Hf₃ZrO₈ [Pnnn, #48] by hybrid DFT (HSE06) → calculated band-gap energy 6.12 eV
Zn₂SnGeP₄ [I4̄, #82] by DD-r2SCANH with spin-orbit coupling → calculated band-gap energy 1.84 eV
Y₂CS [R3̄m, #166] by DFT (r2SCAN) → shear elastic modulus 80 GPa, Young's modulus 194 GPa
Tl₂BiSb [Fm3̄m, #225] by DFT (r2SCAN) → RMS Fermi velocity vF,rms 11.42 10⁵ m/s, plasma frequency for light polarized along a 7.99 eV, ħω_p,b 7.99 eV, c-axis plasma frequency 7.99 eV
FeAlV₂O₈ [P1̄, #2] by r2SCAN+U → B0 160 GPa
Gd₂W₄O₁₅ [P2₁/c, #14] by hybrid DFT (HSE06) → calculated band-gap energy 5.48 eV
Zr₂CCl₂(0001) surface [P3̄m1, #164] by r2SCAN+D4 → surface formation energy 0.10 J m-2
Sc₅O₄ [P3̄m1, #164] by linear response in r2SCAN → dimensionless e-ph coupling constant 0.84
BiScS₃ [Pnma, #62] by r2SCANh → ε∞ 9.03, min. optical phonon freq. (Γ point) 34 1/cm, maximum phonon frequency ω_max at Γ (with NAC) 375 1/cm
CrTiNbO₆ [P312, #149] by r2SCANh → calculated Eg^dir 2.96 eV, mass per unit volume 5.17 g/cm³, energy relative to competing phases 44 meV atom⁻¹
sapphire (aluminium oxide) by GW (G0W0 from r2SCAN) → calculated band-gap energy 9.70 eV; vs experiment: band gap 8.8 eV (α, 300 K)
Sc₂SeS₂ [Immm, #71] by Boltzmann equation in r2SCAN → wave-like tunneling fraction of the lattice thermal conductivity at 300 K from the Boltzmann transport equation with r2SCAN 1.46 %, κL anisotropy (max/min) at 300 K from the r²SCAN phonon BTE 1.68, lattice thermal conductivity along the least conductive direction at 300 K (BTE, r2SCAN) 7.47 W/(m·K), mean relative phonon linewidth at 300 K (BTE, r2SCAN) 1.35 %, r2SCAN direction-averaged lattice thermal conductivity κL at 300 K 9.9 W/(m·K)
barium diiodide [Fm3̄m, #225] by hybrid DFT (HSE06) → calculated band-gap energy 4.51 eV
GaAl(BO₃)₂ [P2/c, #13] by hybrid DFT (HSE06) → calculated Eg^dir 6.18 eV
FeAl₄N₅(211) surface [I4̄, #82] by DFT (r2SCAN) (remark: may be polar) → surface formation energy 2.95 J m-2
In₄Al₁₅BAs₂₀(201̄) surface [P1, #1] by r2SCAN+rVV10 → surface formation energy 0.81 J m-2